Calculated properties

Q: What does r2SCAN meta-GGA give for the bixbyite indium oxide (201) surface (outermost layer a half-occupied layer of O, subsurface O (out of InO₂), In, InO (out of InO₂), a half-occupied layer of O and O, from the bulk band edges)?
A: The CBM depth below vacuum is 5.43 eV.
Experiment gives In2O3 (Ia-3) an electron affinity of 4.5 eV.

Task: estimate the HSE06 hybrid DFT result for Cl on O's site in BiTeO4 [C2] (site 4c at 0.1 0.3 0.36).
Answer: (-/+) defect level above the top of the valence band 2.45 eV and (-/+) defect level below the bottom of the conduction band 1.29 eV

Task: estimate the r2SCAN meta-GGA result for the alpha-sodium aluminum hexahydride (10-1) surface (outermost layer H, subsurface H, H and Na₃Al, from the bulk band edges).
Answer: CBM depth below vacuum 1.84 eV

Q: What does r2SCAN meta-GGA give for the (110) surface of Au2MnAl [Fm-3m] (ending in Au2MnAl over Au2MnAl)?
A: The Mn magnetic moment (topmost sites, within atomic spheres) is 4.34 μB.

Q: What does r2SCAN meta-GGA give for the tetragonal ZnGa₂GeN₄ (110) surface [I-42m] (outermost layer N, subsurface 2 Ga, from the bulk band edges)?
A: The CBM depth below vacuum is 4.06 eV.

Q: What does r2SCAN with HSE06 band edges give for a vacancy on the O sublattice (VO) in monoclinic Ba₂Sn₃O₈ [C2/m] (crystallographic position 8j, x/a = 0.09, y/b = 0.22, z/c = 0.89) (remark: further charges may be stable)?
A: The (0/2+) defect level above the top of the valence band is 2.35 eV and the (0/2+) defect level below the bottom of the conduction band is 1.52 eV.

Task: estimate the HSE06 hybrid DFT result for antisite C on the Si sublattice complexed with a C interstitial (C_Si–Cᵢ) in 4H-silicon carbide (remark: shallow levels aren't counted).
Answer: most positive stable net charge 2 e and most negative thermodynamically stable charge state -1 e

Task: estimate the r2SCAN with HSE06 band edges result for interstitial S in GeS2 [I-42d] (remark: further charges may be stable).
Answer: (+/2+) defect level above the top of the valence band 0.55 eV, (+/2+) defect level below the bottom of the conduction band 3.15 eV, (0/+) defect level above the top of the valence band 0.58 eV and (0/+) defect level below the bottom of the conduction band 3.12 eV

Q: What does PBE0 give for Zr-site Al (AlZr) in monoclinic zirconia [P2₁/c]?
A: The (-/0) defect level above the top of the valence band is 1.30 eV.

Task: estimate the r2SCAN meta-GGA result for the (100) surface of LaY4In5 [P4/mmm] (ending in 2 In (out of 5 In) over LaY4 and, on the other side, ending in 3 In (out of 5 In) over LaY4).
Answer: avg. surface energy γ_s 1.21 J/m^2 and average tensile surface stress (τ_11 + τ_22)/2 0.6 N/m

Q: What does r2SCAN meta-GGA give for a (010) slab of monoclinic barium iridate (BaIrO₃) [C2/c] (outermost layer a half-occupied layer of Ba₂Ir₂, subsurface O)?
A: The work function φ is 3.55 eV.

Task: estimate the r2SCAN meta-GGA result for the (110) surface of Sc2Rh5ZnB2 [P4/mbm] (ending in half a plane of Zn over ScRh2).
Answer: work function φ 4.13 eV